Simulation summary

hydroxylated α-Al2O3(0001) (15.3 bridging OH/nm²), F atom (in a molecule with no bond to the surface; bonded to Cl) of intact adsorbed ClF3, surface coverage 0.73 nm⁻² by r2SCAN+rVV10 → bonded F–Cl distance 1.69 Å, height z (z = 0 at the top heavy atom of the adsorbate-free surface) 3.9 Å